Calculated properties

B₃P₂Sb (space group Imm2), external pressure of 4 GPa / DFT (PBEsol) / volume: 13.0 Å³ per atom
GaAl3N4 (space group Cm), -1% biaxial strain in the (001) plane / DFT (PBEsol) / volume: 10.6 Å³ per atom
AuBa₂CaSr (space group P4/mmm) / optB86b-vdW (remark: doubtful: it includes the strain energy of another functional's geometry) / formation energy: -0.30 eV per atom
Cr₃VW₂ (space group Amm2) / r2SCAN meta-GGA / density: 12.05 g/cm³ / mean distance to the nearest neighbour: 2.545 Å / lattice constant a: 4.212 Å / lattice constant b: 4.214 Å / lattice constant c: 8.921 Å / mean distance from V to its 8 nearest neighbours: 2.574 Å